formula, space group, functional, remark, energy of formation [eV/atom]
ZnMnO2F2, "Cmmm, No. 65", hybrid DFT (HSE06), doubtful: it includes the strain energy of another functional's geometry, -1.73
Mg4HgTe5, R-3m, PET-MAD-S 1.6 (machine-learned potential), -, -0.79
CaAg6Ga2, "P4/mmm, No. 123", r2SCAN-L, -, -0.16
CoPd, "Pnma, No. 62", PET-OMat-S (machine-learned potential), -, 0.06